the gas-phase ligand exchange WH3Cl2 + BH3 → WH4Cl + BH2Cl was studied in ωB97X-D3(BJ), where its new W–H bond length in the first product equals 1.70 Å, its Mayer bond order of the first product's new tungsten–hydrogen bond equals 0.98 and its charge on W in the first product from Hirshfeld population analysis equals 0.42 e.